- Pb5(PO4)3F (space group P63/m): HSE06 hybrid DFT calculated least direct gap 5.23 eV, calculated band gap with spin-orbit coupling 4.57 eV, calculated least direct gap with spin-orbit coupling 4.73 eV
- Y2NiSe (space group Cmcm): r2SCAN meta-GGA volume 22.2 Å³/atom